formula & space group & case & functional & remark & result \\
\hline
In6AlN7 & R3m, rhombohedral & Ge-on-N substitution (site 5 of 7), 14.3% Ge & LDA & doubtful & net spin moment of the cell 0.156 μB; largest spin moment on one atom 0.054 μB \\
defect chalcopyrite cadmium thioaluminate & - & Ge-on-Al substitution (site 2 of 2), 1 in 10 & WC & - & net spin moment of the cell 0.930 μB; largest spin moment on one atom 0.134 μB \\
Hf2ZrTiO8 & P-42m, tetragonal & Nb-on-Ti substitution, 1 in 4 & rev-vdW-DF2 & - & net spin moment of the cell 1 μB; largest spin moment on one atom 0.745 μB \\
ordered Sn0.3125Ge0.4375Si0.25 & P3m1, trigonal & In-on-Sn substitution (next to 4 Ge), 1 in 15 & HSE & doubtful & net spin moment of the cell 0.000 μB; largest spin moment on one atom 0.000 μB \\
MgCu2SiSe4 & Pmn21, orthorhombic & W-on-Si substitution, 1 in 4 & GGA-PBEsol & - & net spin moment of the cell 2 μB; largest spin moment on one atom 1.107 μB \\
Sm3AlC & Pm-3m & neutral Al vacancy, 40-atom cell & r²SCAN & doubtful & net spin moment of the cell 134.4 μB \\
Cs3Au2I & P4/mmm & neutral Au vacancy, 24-atom cell & DD-RSH-CAM & doubtful & net spin moment of the cell 0.250 μB; largest spin moment on one atom 0.003 μB \\
monoclinic gallium sesquisulfide & Cc, monoclinic & Sb-on-S substitution (site 1 of 3), 1 in 24 & mTASK & - & net spin moment of the cell 1 μB; largest spin moment on one atom 0.361 μB \\
MgFeF4 & C2/c, monoclinic & O-on-F substitution (next to 1 Fe and 2 Mg), 1 in 16 & r²SCAN & - & net spin moment of the cell 17 μB; largest spin moment on one atom 3.759 μB \\
Sn3Ge2SiN8 & R3m, rhombohedral & C-on-N substitution (site 1 of 4), 1 in 32 & GGA-PBEsol & - & net spin moment of the cell 1 μB; largest spin moment on one atom 0.255 μB \\
α-tellurium dioxide & - & Br-on-O substitution, 1 in 16 & r²SCAN & - & net spin moment of the cell 1 μB \\
Cd4AsSe2I & I-42m, tetragonal & neutral vacancy on the I sublattice, 32-atom cell & WC & doubtful & net spin moment of the cell 0.108 μB; largest spin moment on one atom 0.003 μB \\